Computed values

m-HfO2(100) surface (P21/c phase), with water at a chemical potential of -1.0 eV from a free molecule's energy at 0 K, lowest termination found by r2SCAN+rVV10 (remark: not checked against measurements) → water coverage 7.4 H2O per nm²